DFT results

B$_5$NAs$_4$ (R3m, no. 160) by r2SCAN → E$_{form}$ 0.05 eV/atom
Ni$_4$V$_2$Ge$_5$ (Ibam, no. 72) by PBEsol → average DOS within approximately ±0.4 eV of the Fermi level 0.698 states/eV per atom
CaNiO (P4$_2$/mmc, no. 131), constrained to the CaNiN lattice by r2SCAN → largest single-site spin moment (m$_{max}$) 0.000 Bohr magnetons, Poisson's ratio (Hill) 0.291, speed of sound (longitudinal, polycrystalline) 6.349 km/s, speed of sound (shear waves, polycrystal) 3.444 km/s, Debye temperature from elastic wave velocities 468.2 K
C3S8 (P-1), at 3 GPa by HSE06+D3(BJ) → calculated energy band gap 1.88 eV
Mg$_4$La$_4$BiP$_3$O$_2$ (Amm2, no. 38) by MACE-MPA-0 (machine-learned potential) → E$_{form}$ -1.48 eV/atom
Gd3Pd20P6 (Fm-3m) by PBE+U → E$_{form}$ -0.72 eV/atom
Ba2InBi5 (I4mm) by PBEsol → theoretical density 9.219 g/cm³, average nearest-neighbor distance 3.400 Å, lattice constant a 7.080 Å, length of lattice vector c 10.31 Å, average In-site bond length (4 nearest neighbors) 3.316 Å
MnPSe$_4$ (C2/m, no. 12) by BEEF-vdW → magnetic moment 0.37 μB/atom
PbTiAs2O8 (P-3) by MACE-MPA-0 (machine-learned potential) (remark: without LO-TO splitting) → maximum zone-center phonon frequency (no LO-TO splitting) 884 1/cm
scheelite zirconium orthogermanate, (001) biaxial strain, ε = -1% by GLLB-SC (remark: doubtful) → directionally averaged hole effective mass (harmonic mean) 1.518 mₑ
SeO$_2$ (selenium(IV) oxide) (Pmc2$_1$, no. 26), (100) biaxial strain, ε = -1.5% by r2SCAN+D4 → E$_{onset}$ (α = 10 μm⁻¹) 4.593 eV, R at 589 nm 12.62 %, refractive index at 589 nm 2.102, extinction coefficient at 589 nm 0.000, refractive index at 193 nm 2.221, extinction coefficient at 193 nm 1.240 [expt.: unstrained SeO2 (P42/mbc): refractive index 1.76 (at 589 nm)]
Ti$_2$Pd$_4$Ni$_2$B (I4/mmm, no. 139) by MACE-MPA-0 (machine-learned potential) → E$_{form}$ -0.41 eV/atom
Cs$_2$SnBrCl$_3$I$_2$ (Aem2, no. 39) by LDA → calculated energy band gap 1.01 eV
Nb$_3$GaN (Cmcm, no. 63) by r2SCAN+SOC → E$_{form}$ -0.81 eV/atom
YB$_2$C (Pmma, no. 51), constrained to the UB$_2$C lattice by r2SCAN → calculated energy band gap 0.00 eV
Hf4Zr2FeAs2 (Amm2), -3% uniaxial strain along [010] by HSE12 → average DOS within approximately ±0.2 eV of the Fermi level 0.435 states/eV per atom, strain energy 11.11 meV per atom, σ (uniaxial, tension positive) -6.374 GPa
SnSb2Te4 (R-3m), -1.5% uniaxial strain along [1-100] by evGW0@r2SCAN → calculated direct band gap 0.409 eV
ZrAuF6 (Fm-3m) by r2SCAN → theoretical density 4.319 g/cm³
Yb2AgAuIn4 (Amm2), +3% uniaxial strain along [010], other dimensions held by HSE06 → average DOS within approximately ±0.2 eV of the Fermi level 0.255 states/eV per atom
ε-tricobalt nitride, ↑↓↑↓ spin stacking of (0001) planes by LAK (remark: doubtful: it includes the strain energy of another functional's geometry) → relative energy (reference: run with ferromagnetic initial moments) 8.19 meV per Co atom
Sr$_2$Ag$_2$PSb (P-6m2, no. 187), at p = 1 GPa by r2SCAN → relative volume variation -1.927 %
Cu$_2$CdSiTe$_4$ (Aem2, no. 39) by r2SCAN → volume 28.1 Å³ per atom
CsSnH (P21/m) by PET-OMat-S (machine-learned potential) (remark: without LO-TO splitting) → maximum zone-center phonon frequency (no LO-TO splitting) 1431 1/cm
SnGeSTe (Pm, no. 6) by r2SCAN0 → calculated energy band gap 1.54 eV